r²SCAN run on rhombohedral Mg2IrCu3 (R-3m) finished: compression modulus = 131 GPa